First-principles data

Compound, Symmetry, Case, Theory, Remark, Result
methyl-functionalized amorphous SiO2 (model of SiOCH) with 2.8 Si-CH3/nm² and 1.4 OH/nm², -, "reaction O-[C3H9Si]* + Si2Cl6 → O-Si(SiCl3)Cl2* + [C3H9Si]Cl at a full inhibitor layer of (dimethylamino)trimethylsilane (bound by SiMe3(NMe2) + H* → SiC3H9* + C2H7N; 0.7 per nm²), 1.45 nm² surface unit cell, gas-phase pressure of 10 Pa", transition-state theory on rev-vdW-DF2//r2SCAN+rVV10, not checked against measurements; an unconfirmed saddle; one patch of a glass that a learned potential made; the slab may have a lower form; with estimated vibrations, log10[k(400 °C)/s⁻¹] for the adsorbed precursor state reacting -5.9
alpha-PdBi2, C2/m, "r2SCAN structure, axes b < c < a", PBEsol + Boltzmann transport with a constant mean free path, the same calculation in r2SCAN missed its lab check, "1/(e·abs(mean RH)) at 295 K 2.68 ×10²² cm⁻³; μ_Hall/ℓ (T = 295 K, MFP ℓ in nm) 1.33 cm²/Vs"
bare Mo(110) slab, -, "H2 adsorbed on a full inhibitor layer of hexafluoroacetylacetone (enol) (bound by Hhfac → C5HO2F6* + ½ H2; 2.6 per nm²), surface cell area 1.54 nm²", transition-state theory on rev-vdW-DF2//r2SCAN+rVV10, r2SCAN+rVV10 missed its lab check on layers' densities and losses, Arrhenius E_des for intact molecular desorption at 250 °C 0.28 eV; log10 of the molecular desorption rate constant in s⁻¹ at 150 °C 11.8; log10 of the molecular desorption rate constant in s⁻¹ at 250 °C 12.4; log10 of the molecular desorption rate constant in s⁻¹ at 350 °C 12.9; log10 of the molecular desorption rate constant in s⁻¹ at 450 °C 13.2
Al3Hf, I4/mmm, "Cl on Al's site, the 2b Al site, D022 structure", RPBE, not checked against measurements, "ΔEf relative to the most stable Cl site (Al-rich limit set by E_f = 0 for a native defect) 0.65 eV; ΔEf relative to the most stable Cl site (Hf-rich limit set by E_f = 0 for a native defect) 0.00 eV; defect formation energy relative to the lowest-energy Cl site, with chemical potentials halfway between their extremes 0.00 eV"
amorphous In-Zn-O with In:Zn = 1:2, -, "H atom (neighbours In at 1.86 Å (which has 4 O), In at 1.99 Å (4 O); nearest O at 2.67 and 2.69 Å) at an O vacancy holding one H (charge +1; as H on metal; the missing O was bonded to 4 In; nearest metals In at 1.9 Å, In at 2.2 Å, In at 2.5 Å, Zn at 2.9 Å and In at 2.9 Å)", HSE06 on r2SCAN geometries, "such values missed their lab check, which had only other elements; a learned potential made the glass", nuclear quadrupole coupling constant C_Q of ²H 0.051 MHz; asymmetry parameter of the nuclear quadrupole interaction 0.29
surface decomposition of RuHF4* to RuF4* + H* on the Al termination of RuAl(100), -, -, rev-vdW-DF2, this method missed its lab check, activation energy from the adsorbed reactant 0.55 eV
Au substitutional at the Mo site of freestanding single-layer 2H-MoSe2, -, -, dielectric-dependent range-separated hybrid r2SCAN, the defect holds the carrier little better than the perfect sheet does; such values missed their lab check, (-/2-) charge transition level above the VBM 2.44 eV; (-/2-) charge transition level below the CBM -0.01 eV; position of the -1/-2 defect transition level relative to E_vac -3.54 eV
tetragonal tantalum nitride Ta4N5, I4/m, r2SCAN-relaxed structure, LAK + Boltzmann transport with a constant relaxation time, the same calculation in r2SCAN missed its lab check on Hall coefficients for a constant mean free path; so anisotropic that a polycrystal's value can lie far from the mean, "ordinary low-field Hall coefficient RH for B ∥ a at 295 K (negative for electrons) -1.30 ×10⁻¹⁰ m³/C; ordinary Hall resistivity per unit field ρH/B at 295 K for weak B along c (negative for electron-like conduction) -8.51 ×10⁻¹⁰ m³/C; ordinary ⟨RH⟩ (295 K, B → 0, orientation average) -3.70 ×10⁻¹⁰ m³/C"
hexafluorobutadiene adsorbed on bare rutile TiO2(110), -, "coverage 0.87 × 10¹⁴ cm⁻², molecular state", RPBE-D3//r2SCAN+rVV10, "not checked against measurements; the gap nearly closes, so it's sensitive to the cell and method; depends on the slab's thickness", E_ads (negative for stable adsorption) -0.65 eV
amorphous In-Ga-O with In:Ga = 2:1, -, "O atom (neighbours Ga at 1.88 Å (which has 4 O), Ga at 1.90 Å (4 O), In at 2.13 Å (5 O); 2.63 Å from the defect) at interstitial H (charge -1; as H on metal; nearest metals In at 1.9 Å, Ga at 2.4 Å, In at 2.6 Å, Ga at 2.9 Å and In at 3.0 Å)", r2SCAN ΔSCF, "not checked against measurements; a learned potential made the glass; usually not the lowest form at this charge; without the cell's charged background, about 0.2 eV higher per unit of positive charge", O 1s XPS binding energy shift vs. the mean over O atoms in the defect-free film 0.08 eV
5-cation-layer free-standing (111) slab of cubic P-43m ZrO2, -, "at +1.5% biaxial strain, bare, held to its symmetry", r2SCAN+rVV10, not checked against measurements; keeps its phase only while its symmetry is held, average bond length in cation layer 1 from the surface with the higher vacuum level 2.185 angstrom; average bond length in cation layer 2 from the surface with the higher vacuum level 2.180 angstrom; average bond length in cation layer 3 from the surface with the higher vacuum level 2.185 angstrom; average bond length in cation layer 4 from the surface with the higher vacuum level 2.182 angstrom; average bond length in cation layer 5 from the surface with the higher vacuum level 2.180 angstrom
aqueous-phase reaction of OH⁻ with the hydrogen-terminated Si10 cage that cleaves the SiHF-Si bond at an edge site representing the (100) surface, -, "associative pathway, 3 additional explicit waters, etchant concentration 1 mol/L", ωB97M-V/SMD//B3LYP-D4, this method missed its lab check, "Gibbs free energy of association of the separated reactants into the reactant complex at 25 °C 37.5 kJ/mol; free energy of intermediate 1 (adduct) at 25 °C with respect to the separated reactants -28.4 kJ/mol; ΔG of the second intermediate vs. separated reactants (bond broken, new group bound to the center, 25 °C) -27.9 kJ/mol; Gibbs energy ΔG of transition state 3 (hydrogen transfer step) with respect to infinitely separated reactants at 25 °C -12.8 kJ/mol; free energy of the product complex with respect to the isolated reactants at 25 °C -100.6 kJ/mol"